Zr(N(CH3)2)Cp adsorbed on Si-terminated ZrSi2(021) (axes c < a < b) by rev-vdW-DF2 → d(Zr_ads–Si_surf), shortest 2.62 Å, d_min(Zr_ads-Zr_surf) 3.25 Å, d(N_ads–Zr_surf), shortest 2.41 Å, Zr–N bond distance in the adsorbate 2.26 Å, longest C–N bond in the adsorbed species 1.48 Å, longest Zr–C bond in the adsorbed species 2.54 Å
ZrCl4 adsorbed on a bare TiSi2 (C54) (001) slab, intact molecule, surface coverage 0.64 nm^-2 by rev-vdW-DF2 (remark: partly dissociated, with a bond stretched by over 18%; the thin slab distorts; the surface is metastable, as it has a lower form) → length of the shortest adsorbate-to-surface Zr-Si bond 2.59 Å